DFT-HSE06 predicts that the (Hf_Al + V_Al) complex in wurtzite aluminium nitride (charge -1, spin 1/2, about C1 symmetry, nucleus: Al with 4 N at 1.87 to 1.89 Å, 1.89 Å from the atom with the most spin) (remark: the sign means little, as η is near 1) has a quadrupole coupling eQVzz/h of ²⁷Al of -4.37 MHz and a field-gradient asymmetry η of 0.95.

PBEsol on HSE06 geometries predicts that the (C_O + Ca_Al) complex in alpha-aluminum(III) oxide (charge 0, spin 1/2, about C1 symmetry, nucleus: Al with 5 O at 1.85 to 1.99 Å and 1 C at 2.14 Å, 2.14 Å from the atom with the most spin) (remark: this charge is never the stable one) has a quadrupole coupling eQVzz/h of ²⁷Al of -3.09 MHz and a net spin on the atom (in its Voronoi cell) of 0.049 electrons.